First-principles data

With r²SCAN+rVV10, we obtain for amorphous Sb22As20S32Se26 (remark: a learned potential made the glass; its conductivities tend to be high) a Cahill–Pohl κ_min at 300 K of 0.29 W/(m·K), a Cahill–Pohl κ_min(T → ∞) of 0.30 W/(m·K), a compressional wave velocity of 2.40 km/s and a shear sound velocity of 1.28 km/s.
Calculations on amorphous Ge22Sb13S44Se21 with r²SCAN+rVV10 (remark: a learned potential made the glass) yield a harmonic lattice specific heat CV at 500 K of 0.385 J/(g K) and a harmonic lattice specific heat CV at 600 K of 0.389 J/(g K).
Calculations on Si71H19O10 glass (2.207 g/cm3) with DFT (r2SCAN) (remark: a learned potential made the glass) yield a static dielectric constant ε0 of 12.045.
Calculations on 71HfO2-29TiO2 glass (mol%) with r²SCAN+rVV10 (remark: a learned potential made the glass) yield an electronic dielectric constant of 4.67 and a static dielectric constant ε0 of 21.3.
With hybrid DFT (HSE06), we obtain for a Mg_Ga center in Ga40O60 glass (arithmetic mean over sites) (remark: this method missed its lab check; a learned potential made the glass) a vertical CTL (0 → -1) vs. VBM of 2.85 eV and a vertical (Franck–Condon) 0 → -1 transition level below the CBM of 0.92 eV.
Calculations on Hf0.8Si0.2O0.839N0.774 glass with r²SCAN with HSE06's shift (remark: a learned potential made the glass) yield a theoretical Eg (Tauc) of 3.475 eV and a refractive index at 633 nm of 2.341.
With DFT (r2SCAN), we obtain for amorphous Fe65Hf20Co9Si6 (remark: a learned potential made the glass; this method failed its lab check) a vibrational contribution to the thermal conductivity at 300 K of 0.56 W/(m·K).
Calculations on amorphous Ge47Se53 with r²SCAN+rVV10 (remark: a learned potential made the glass) yield a harmonic lattice specific heat CV at 500 K of 0.322 J/(g K) and a harmonic lattice specific heat CV at 600 K of 0.324 J/(g K).
With DFT (r2SCAN), we obtain for Sb33In11Se56 glass (remark: a learned potential made the glass) a static dielectric constant ε0 of 34.983.
Calculations on Hf0.68Ba0.19Al0.13O1.042N0.468 glass with r²SCAN+rVV10 (remark: a learned potential made the glass) yield a Cahill–Pohl κ_min at 300 K of 0.79 W/(m·K), a Cahill–Pohl κ_min(T → ∞) of 0.86 W/(m·K), a compressional wave velocity of 4.48 km/s and a shear sound velocity of 2.35 km/s.
With r²SCAN with HSE06's shift, we obtain for Ge24Te76 glass (remark: a learned potential made the glass; this method failed a lab check: Tauc gap, between like materials) a theoretical Eg (Tauc) of 0.671 eV.
With r²SCAN with HSE06's shift, we obtain for amorphous Ge30S35Se35 (remark: a learned potential made the glass) a refractive index at 1550 nm of 2.205.
With r²SCAN+rVV10, we obtain for 30.7Al2O3-45.8SiO2-14.4TiO2-9.2BaO glass (mol%) (remark: a learned potential made the glass; this method failed its lab check; its conductivities tend to be low) a thermal conductivity at 100 K from Allen-Feldman theory of 0.434 W/(m·K), a thermal conductivity at 150 K from Allen-Feldman theory of 0.627 W/(m·K), a thermal conductivity at 200 K from Allen-Feldman theory of 0.765 W/(m·K), a thermal conductivity at 250 K from Allen-Feldman theory of 0.866 W/(m·K), a thermal conductivity at 400 K from Allen-Feldman theory of 1.04 W/(m·K) and a thermal conductivity at 500 K from Allen-Feldman theory of 1.10 W/(m·K).
Calculations on 76.2ZnO-10.5Ga2O3-13.3SnO2 glass (mol%) with r²SCAN+rVV10 (remark: a learned potential made the glass) yield an electronic dielectric constant of 4.10 and a static dielectric constant ε0 of 14.0.
Calculations on W72Y15N13 glass with DFT (r2SCAN) (remark: a learned potential made the glass; the alloy has partly unmixed) yield a harmonic lattice specific heat CV at 100 K of 0.108 J/(g K), a harmonic lattice specific heat CV at 150 K of 0.132 J/(g K), a harmonic lattice specific heat CV at 200 K of 0.144 J/(g K), a harmonic lattice specific heat CV at 250 K of 0.151 J/(g K), a harmonic lattice specific heat CV at 300 K of 0.156 J/(g K) and a harmonic lattice specific heat CV at 400 K of 0.161 J/(g K).
With DFT (r2SCAN), we obtain for non-crystalline Co49B26Fe25 (remark: a learned potential made the glass) a harmonic lattice specific heat CV at 500 K of 0.512 J/(g K) and a harmonic lattice specific heat CV at 600 K of 0.522 J/(g K).